Calculated properties

When NbSeTe [P3m1] is calculated with PBE+D3(BJ), the volume is 23.2 Å³ per atom.